Compound  Case  Theory  Remark  e31 [C/m²]  e32 [C/m²]  e15 [C/m²]  e24 [C/m²]
HfO2:(Sc,P) in the polar Pca2₁ phase, on 9.38% and 9.38% of cation sites respectively  stress-free, one quasi-random Hf26Sc3P3O64 cell, single domain, axis 1 the long one and 3 along the polarization as counted from fluorite  PBEsol  not checked against measurements  -1.55  -1.42  -0.14  0.71
polar orthorhombic HfO2 (space group 29) with cation-site Y at 12.5% and compensating O vacancies on 3.12% of the O sublattice  (111) film at +2% biaxial strain, one quasi-random Hf28Y4O62 cell, single domain, axis 1 the long one and 3 along the polarization as counted from fluorite  PBEsol  not checked against measurements  -0.93  -1.37  -0.03  1.16
polar orthorhombic Hf0.5Zr0.5O2 (space group 29) with cation-site Y at 12.5% and compensating O vacancies on 3.12% of the O sublattice  stress-free, one quasi-random Hf14Zr14Y4O62 cell, single domain, axis 1 the long one and 3 along the polarization as counted from fluorite  LDA  not checked against measurements  0.64  -1.03  0.32  0.94